| compound | symmetry | case | theory | result |
|---|---|---|---|---|
| trigonal GaAl$_2$N$_3$ | P3m1 | +2% biaxial strain in the (0001) plane, other dimensions held | MS-PBEl | total energy per atom referenced to zero strain 11.41 meV per atom; mean in-plane stress (negative in compression) 8.707 GPa |
| CrB-type yttrium monosilicide | - | +3% biaxial strain in the (100) plane | MACE-MPA-0 (machine-learned potential) | total energy per atom referenced to zero strain 18.37 meV per atom; mean in-plane stress (negative in compression) 4.361 GPa |
| trigonal Si$_3$Ge$_2$Sn | P3m1 | -2.4% uniaxial strain along [0001], other dimensions held | SCAN+rVV10 | total energy per atom referenced to zero strain 7.326 meV per atom; axial stress under uniaxial loading (tensile positive) -4.384 GPa |
| R-niobium(V) oxide | - | +5.4% shear strain between [010] and [001] | PBEsol | total energy per atom referenced to zero strain 6.491 meV per atom; shear stress 2.767 GPa |
| BaTiNb2O8 | P-3m1 | +3% uniaxial strain along [11-20], other dimensions held | PET-OMat-S+D3(BJ) (machine-learned potential) | total energy per atom referenced to zero strain 6.270 meV per atom; axial stress under uniaxial loading (tensile positive) 3.814 GPa |
| triclinic Ga$_4$Se$_3$S$_5$ | P1 | +1.2% biaxial strain in the (001) plane | LDA | total energy per atom referenced to zero strain 1.229 meV per atom; mean in-plane stress (negative in compression) 0.743 GPa |
| Y2CoPtB | P4/mmm | +3% biaxial strain in the (110) plane | MACE-MPA-0 (machine-learned potential) | total energy per atom referenced to zero strain 19.52 meV per atom; mean in-plane stress (negative in compression) 5.340 GPa |
| rhombohedral SiGe$_3$ | R3m | -3% biaxial strain in the (0001) plane | r²SCAN | total energy per atom referenced to zero strain 25.84 meV per atom; mean in-plane stress (negative in compression) -6.601 GPa |
| monoclinic SrHfV$_2$O$_8$ | C2/m | +0.75% uniaxial strain along [001] | r²SCAN | total energy per atom referenced to zero strain 0.228 meV per atom; axial stress under uniaxial loading (tensile positive) 0.646 GPa |
| trigonal InGa$_5$P$_5$Sb | P3m1 | -1.2% biaxial strain in the (0001) plane | r²SCAN | total energy per atom referenced to zero strain 3.638 meV per atom; mean in-plane stress (negative in compression) -2.204 GPa |
| hexagonal CsSrCO$_3$F | P$\bar{6}$m2 | +1.5% biaxial strain in the (11-20) plane | PBEsol | total energy per atom referenced to zero strain 2.074 meV per atom; mean in-plane stress (negative in compression) 1.247 GPa |
| Cu4TiTe4 | I-42m | +0.75% uniaxial strain along [110] | PBEsol | total energy per atom referenced to zero strain 0.327 meV per atom; axial stress under uniaxial loading (tensile positive) 0.609 GPa |